First-principles data

| compound | symmetry | method | ρ [g cm⁻³] | decomposition energy (negative if stable) [meV/atom] | cohesive energy [eV/atom] | Fermi-level density of states [per eV per atom] |
|---|---|---|---|---|---|---|
| ThNi₂Zn₉ | I4₁/amd | r2SCAN | 8.80 | -21 | 2.65 | 0.40 |